transition-state theory on HSE06-D3(BJ)//r2SCAN+rVV10 gives the reaction Mo(PhEt)2 → Mo(PhEt)* + PhEt (Mo(PhEt)2 = bis(ethylbenzene)molybdenum) on non-crystalline Si₃N₄ with 4.3 surface NH₂ and 4.3 surface NH per square nanometer (10 Pa gas pressure, 1.16 nm² cell) (remark: r2SCAN+rVV10 missed its lab check on sticking probabilities; a lower path may exist; an upper limit; crowded by its periodic images; from a constrained structure, not a true saddle; its edge-sharing tetrahedra may be unusually reactive; one patch of a glass that a learned potential made; the slab has a lower form; with estimated vibrations) an Arrhenius Ea of the reaction from the adsorbed state at 250 °C of 1.91 eV and a log10 of the rate constant from the adsorbed state in s⁻¹ at 250 °C of -7.4.
transition-state theory on optB88-vdW//r2SCAN+rVV10 gives the reaction [C4H9O3P]H* + MoCl5 → [C4H9O3P]MoCl4* + HCl at a full inhibitor layer of butylphosphonic acid (bound by BuPO3H2 + OH* → PC4H10O3* + H2O; 3.4 per nm²) on amorphous SiO₂ with 4.1 OH/nm² (10 Pa gas pressure, 1.45 nm² cell) (remark: not checked against measurements; an unconfirmed saddle; one patch of a glass that a learned potential made; the slab has a lower form; with estimated vibrations) an Arrhenius Ea of the reaction from the adsorbed state at 400 °C of 0.51 eV, a log10 of the rate constant from the adsorbed state in s⁻¹ at 400 °C of 8.4 and a base-10 logarithm of the reactive sticking coefficient, 400 °C of -2.8.
transition-state theory on optB88-vdW//r2SCAN+rVV10 gives the reaction Ru(chd)(CO)3 → Ru(chd)(CO)3* (between the inhibitors; Ru(chd)(CO)3 = tricarbonyl(1,3-cyclohexadiene)ruthenium) at a full inhibitor layer of pyridine (bound by pyridine → pyridine*; 2.5 per nm²) on clean Ru(0001) (10 Pa gas pressure, 1.57 nm² cell) (remark: not checked against measurements; from a constrained structure, not a true saddle; the inhibitors move aside, over an unknown barrier; the top may be a constrained point on the way into the layer; with estimated vibrations) an Arrhenius Ea of the reaction from the adsorbed state at 250 °C of 1.38 eV, a log10 of the rate constant from the adsorbed state in s⁻¹ at 250 °C of -2.7, a base-10 logarithm of the reverse rate coefficient in s⁻¹ at 250 °C of -14.0 and a base-10 logarithm of the reactive sticking coefficient, 250 °C of -14.3.
transition-state theory on rev-vdW-DF2//r2SCAN+rVV10 predicts that the reaction HfCl4 → HfCl3* + Cl* at a full inhibitor layer of aniline (bound by aniline → C6H6N* + ½ H2; 3.9 per nm²) on clean Cu(100) (10 Pa gas pressure, 1.01 nm² cell) (remark: not checked against measurements; the inhibitors move aside, over an unknown barrier; the top may be a constrained point on the way into the layer; with estimated vibrations) has an Arrhenius Ea of the reaction from the adsorbed state at 250 °C of 0.82 eV, a log10 of the rate constant from the adsorbed state in s⁻¹ at 250 °C of 5.0, a base-10 logarithm of the reverse rate coefficient in s⁻¹ at 250 °C of 5.8 and a log10 of the forward rate per site in s⁻¹ at 250 °C, ignoring the reverse reaction of -3.4.
transition-state theory on r2SCAN+rVV10 predicts that the reaction O-H* + Ru(EtCp)2 → O-Ru(EtCp)* + EtCpH (Ru(EtCp)2 = bis(ethylcyclopentadienyl)ruthenium) at a full inhibitor layer of trimethoxy(propyl)silane (bound by Si(nPr)(OMe)3 + H* → SiC5H13O2* + CH4O; 1.8 per nm²) on O-terminated TiN(111) with 1 ML O on the sites of the next N layer and H on 1/3 of the O atoms (10 Pa gas pressure, 1.62 nm² cell) (remark: not checked against measurements; an unconfirmed saddle; with estimated vibrations) has an Arrhenius Ea of the reaction from the adsorbed state at 250 °C of 2.74 eV, a log10(A / s⁻¹) for the reaction from the adsorbed state at 250 °C of 13.5, a log10 of the rate constant from the adsorbed state in s⁻¹ at 250 °C of -12.9 and a base-10 logarithm of the reactive sticking coefficient, 250 °C of -24.1.
transition-state theory on HSE06-D3(BJ)//r2SCAN+rVV10 gives the reaction O-H* + MoCl5 → O-MoCl4* + HCl at a full inhibitor layer of acetylacetone (enol) (bound by Hacac + OH* → C5H7O2* + H2O; 3.3 per nm²), less one molecule per cell, on amorphous HfO₂ with 6.7 OH/nm² (10 Pa gas pressure, 1.19 nm² cell) (remark: not checked against measurements; its electronic state is in doubt; one patch of a glass that a learned potential made; with estimated vibrations) an Arrhenius Ea of the reaction from the adsorbed state at 400 °C of 0.11 eV and a log10 of the rate constant from the adsorbed state in s⁻¹ at 400 °C of 11.3.
transition-state theory on rev-vdW-DF2//r2SCAN+rVV10 gives the reaction O-H* + Mo(PhEt)2 → O-Mo(PhEt)(PhEt·H)* (Mo(PhEt)2 = bis(ethylbenzene)molybdenum) on amorphous Al₂O₃ with 7.2 OH/nm² (10 Pa gas pressure, 2.22 nm² cell) (remark: this method missed its lab check on sticking probabilities; a lower path may exist; one patch of a glass that a learned potential made; other bonds change too; the slab has a lower form) an Arrhenius Ea of the reaction from the adsorbed state at 250 °C of 1.32 eV, a log10 of the rate constant from the adsorbed state in s⁻¹ at 250 °C of -0.7, a base-10 logarithm of the reverse rate coefficient in s⁻¹ at 250 °C of 3.3 and a log10 of the forward rate per site in s⁻¹ at 250 °C, ignoring the reverse reaction of -6.6.
transition-state theory on rev-vdW-DF2//r2SCAN+rVV10 predicts that the reaction benzotriazole → C6H4N3* + H* (by C-H scission) on bare W(110) (1.13 nm² cell, gas at 10 Pa) (remark: this method missed its lab check on sticking probabilities; with estimated vibrations) has an Arrhenius Ea of the reaction from the adsorbed state at 250 °C of 0.59 eV, a log10 of the rate constant from the adsorbed state in s⁻¹ at 250 °C of 7.6, a base-10 logarithm of the reverse rate coefficient in s⁻¹ at 250 °C of 3.3 and a base-10 logarithm of the reactive sticking coefficient, 250 °C of 0.0.
transition-state theory on rev-vdW-DF2//r2SCAN+rVV10 gives the reaction [C4H10O3P]* + Mo(CO)6 → [C4H10O3P]Mo(CO)5* + CO at a full inhibitor layer of butylphosphonic acid (bound by BuPO3H2 → PC4H10O3* + ½ H2; 5.9 per nm²) on clean Mo(110) (10 Pa gas pressure, 1.54 nm² cell) (remark: not checked against measurements; from a constrained structure, not a true saddle; its electronic state is in doubt; with estimated vibrations) an Arrhenius Ea of the reaction from the adsorbed state at 250 °C of 6.16 eV and a log10 of the rate constant from the adsorbed state in s⁻¹ at 250 °C of -50.4.